Simulation summary

- Ba2Pa2O7 (space group Imma): r²SCAN+SOC valence-band spin-splitting energy 0.00 meV, k-linear spin-splitting coefficient of the valence band 0.00 eV Å, conduction-band spin splitting 0.00 meV, conduction band spin splitting parameter αc 0.00 eV Å
- monoclinic RbSrCdBr₅ (space group C2/c, No. 15): r²SCAN+SOC valence-band spin-splitting energy 0.00 meV, k-linear spin-splitting coefficient of the valence band 0.00 eV Å, conduction-band spin splitting 0.00 meV, conduction band spin splitting parameter αc 0.00 eV Å
- vacancy-ordered double perovskite Cs₂PtCl₆: r²SCAN+SOC valence-band spin-splitting energy 0.00 meV, k-linear spin-splitting coefficient of the valence band 0.00 eV Å, conduction-band spin splitting 0.00 meV, conduction band spin splitting parameter αc 0.00 eV Å
- monoclinic MgI₂·2H₂O (space group C2/m, No. 12): r²SCAN+SOC valence-band spin-splitting energy 0.00 meV, k-linear spin-splitting coefficient of the valence band 0.00 eV Å, conduction-band spin splitting 0.00 meV, conduction band spin splitting parameter αc 0.00 eV Å
- tetragonal C₂H₂CaO₄ (space group P4₃2₁2, No. 96): r²SCAN+SOC valence-band spin-splitting energy 2 meV, conduction-band spin splitting 0.00 meV
- trigonal CsSrIrH₆ (space group P312, No. 149): r²SCAN+SOC valence-band spin-splitting energy 43 meV, k-linear spin-splitting coefficient of the valence band 0.13 eV Å, conduction-band spin splitting 0.00 meV
- LaAg2BiS4 (space group P2/m): r²SCAN+SOC valence-band spin-splitting energy 0.00 meV, k-linear spin-splitting coefficient of the valence band 0.00 eV Å, conduction-band spin splitting 0.00 meV, conduction band spin splitting parameter αc 0.00 eV Å
- Li2HgGeF8 (space group C2/m): r²SCAN+SOC valence-band spin-splitting energy 0.00 meV, k-linear spin-splitting coefficient of the valence band 0.00 eV Å, conduction-band spin splitting 0.00 meV, conduction band spin splitting parameter αc 0.00 eV Å
- C9H9BrCuN5 (space group P-1): r²SCAN+SOC valence-band spin-splitting energy 0.00 meV, k-linear spin-splitting coefficient of the valence band 0.00 eV Å, conduction-band spin splitting 0.00 meV, conduction band spin splitting parameter αc 0.00 eV Å
- BaSO3 (space group Pm): r²SCAN+SOC valence-band spin-splitting energy 0.00 meV, conduction-band spin splitting 1 meV
- gamma-NH₄Br: r²SCAN+SOC valence-band spin-splitting energy 0.00 meV, k-linear spin-splitting coefficient of the valence band 0.00 eV Å, conduction-band spin splitting 0.00 meV, conduction band spin splitting parameter αc 0.00 eV Å
- monoclinic KCO₂N₃ (space group P2₁/c, No. 14): r²SCAN+SOC valence-band spin-splitting energy 0.00 meV, k-linear spin-splitting coefficient of the valence band 0.00 eV Å, conduction-band spin splitting 0.00 meV, conduction band spin splitting parameter αc 0.00 eV Å
- orthorhombic Tl₂PbBr₄ (space group Pbam, No. 55): r²SCAN+SOC valence-band spin-splitting energy 0.00 meV, k-linear spin-splitting coefficient of the valence band 0.00 eV Å, conduction-band spin splitting 0.00 meV, conduction band spin splitting parameter αc 0.00 eV Å
- Th2CCl3 (space group C2/m): r²SCAN+SOC valence-band spin-splitting energy 0.00 meV, k-linear spin-splitting coefficient of the valence band 0.00 eV Å, conduction-band spin splitting 0.00 meV, conduction band spin splitting parameter αc 0.00 eV Å
- tetragonal Cs₁₀O₃Br₄ (space group I4/mmm, No. 139): r²SCAN+SOC valence-band spin-splitting energy 0.00 meV, k-linear spin-splitting coefficient of the valence band 0.00 eV Å, conduction-band spin splitting 0.00 meV, conduction band spin splitting parameter αc 0.00 eV Å
- cubic Fr₂TlScBr₆ (space group Fm3̄m, No. 225): r²SCAN+SOC valence-band spin-splitting energy 0.00 meV, k-linear spin-splitting coefficient of the valence band 0.00 eV Å, conduction-band spin splitting 0.00 meV, conduction band spin splitting parameter αc 0.00 eV Å
- Ta3NbV4O20 (space group Pm): r²SCAN+SOC valence-band spin-splitting energy 0.00 meV, conduction-band spin splitting 0.00 meV
- C26H24N2NiO2S4 (space group P-1): r²SCAN+SOC valence-band spin-splitting energy 0.00 meV, k-linear spin-splitting coefficient of the valence band 0.00 eV Å, conduction-band spin splitting 0.00 meV, conduction band spin splitting parameter αc 0.00 eV Å
- rhombohedral Ba₈SrSb₆ (space group R3̄, No. 148): r²SCAN+SOC valence-band spin-splitting energy 0.00 meV, k-linear spin-splitting coefficient of the valence band 0.00 eV Å, conduction-band spin splitting 0.00 meV, conduction band spin splitting parameter αc 0.00 eV Å
- hexagonal LiTaSeS (space group P6₃mc, No. 186): r²SCAN+SOC valence-band spin-splitting energy 0.00 meV, conduction-band spin splitting 44 meV
- CaNbVO6 (space group P-31c): r²SCAN+SOC valence-band spin-splitting energy 0.00 meV, k-linear spin-splitting coefficient of the valence band 0.00 eV Å, conduction-band spin splitting 0.00 meV, conduction band spin splitting parameter αc 0.00 eV Å
- orthorhombic C₂H₁₄N₆O₆P₂Zn (space group Fdd2, No. 43): r²SCAN+SOC valence-band spin-splitting energy 0.00 meV, conduction-band spin splitting 0.00 meV
- monoclinic AgSiF₅ (space group C2/c, No. 15): r²SCAN+SOC valence-band spin-splitting energy 0.00 meV, k-linear spin-splitting coefficient of the valence band 0.00 eV Å, conduction-band spin splitting 0.00 meV, conduction band spin splitting parameter αc 0.00 eV Å
- monoclinic TlN₂F (space group Cm, No. 8): r²SCAN+SOC valence-band spin-splitting energy 20 meV, conduction-band spin splitting 7 meV, conduction band spin splitting parameter αc 0.27 eV Å
- monoclinic C₇H₇ClO₂S (space group P2₁/c, No. 14): r²SCAN+SOC valence-band spin-splitting energy 0.00 meV, k-linear spin-splitting coefficient of the valence band 0.00 eV Å, conduction-band spin splitting 0.00 meV, conduction band spin splitting parameter αc 0.00 eV Å
- monoclinic (C₁₀H₁₀N₂I)(PF₆) (space group C2/m, No. 12): r²SCAN+SOC valence-band spin-splitting energy 0.00 meV, k-linear spin-splitting coefficient of the valence band 0.00 eV Å, conduction-band spin splitting 0.00 meV, conduction band spin splitting parameter αc 0.00 eV Å
- orthorhombic Na₄Ba₃As₄ (space group Immm, No. 71): r²SCAN+SOC valence-band spin-splitting energy 0.00 meV, k-linear spin-splitting coefficient of the valence band 0.00 eV Å, conduction-band spin splitting 0.00 meV, conduction band spin splitting parameter αc 0.00 eV Å
- Ca8Sb4H2O (space group I4/mmm): r²SCAN+SOC valence-band spin-splitting energy 0.00 meV, k-linear spin-splitting coefficient of the valence band 0.00 eV Å, conduction-band spin splitting 0.00 meV, conduction band spin splitting parameter αc 0.00 eV Å
- monoclinic InIBr₂ (space group C2/m, No. 12): r²SCAN+SOC valence-band spin-splitting energy 0.00 meV, k-linear spin-splitting coefficient of the valence band 0.00 eV Å, conduction-band spin splitting 0.00 meV, conduction band spin splitting parameter αc 0.00 eV Å
- CdThTeO6 (space group P-31c): r²SCAN+SOC valence-band spin-splitting energy 0.00 meV, k-linear spin-splitting coefficient of the valence band 0.00 eV Å, conduction-band spin splitting 0.00 meV, conduction band spin splitting parameter αc 0.00 eV Å
- Y(OH)2I (space group P21/m): r²SCAN+SOC valence-band spin-splitting energy 0.00 meV, k-linear spin-splitting coefficient of the valence band 0.00 eV Å, conduction-band spin splitting 0.00 meV, conduction band spin splitting parameter αc 0.00 eV Å
- tetragonal Rb₅CuO₂Te (space group P4/mmm, No. 123): r²SCAN+SOC valence-band spin-splitting energy 0.00 meV, k-linear spin-splitting coefficient of the valence band 0.00 eV Å, conduction-band spin splitting 0.00 meV, conduction band spin splitting parameter αc 0.00 eV Å